Simulation summary

* Cu₅Ca (space group P6/mmm): DFT (r2SCAN) (remark: not checked against measurements) open-sheet share of the Fermi surface area 58 %, contribution of closed electron sheets to the total Fermi surface area 34 %, closed hole pocket share of the Fermi surface area 9 %